Computed values

According to DFT (r2SCAN), Nb3Ge2Sn (P3m1) has a lowest zone-center optical phonon frequency (negative if imaginary) of 24.80 cm⁻¹.
According to DFT (PBEsol), WAs2 (C2/m) (+2% strain applied along the [010] axis) has a lowest zone-center optical phonon frequency (negative if imaginary) of 119.2 cm⁻¹.
According to PET-OMAD-S (machine-learned potential), InAl3As2Sb2 (R3m) (+3% equibiaxial strain in (0001), other strain components zero) has a lowest zone-center optical phonon frequency (negative if imaginary) of 41.39 cm⁻¹.
According to MACE-MPA-0 (machine-learned potential), Nb3WMo4 (P4/mmm) has a lowest zone-center optical phonon frequency (negative if imaginary) of 61.25 cm⁻¹.